First-principles data

With r²SCAN, we obtain for MgZnTe2 (R3m) a calculated minimum direct energy gap of 1.869 eV.
Calculations on the (11-20) surface of Al2PAs (R3m, No. 160) (5.9-Å-thick slab) with HSE03 yield a calculated minimum direct energy gap of 0.750 eV.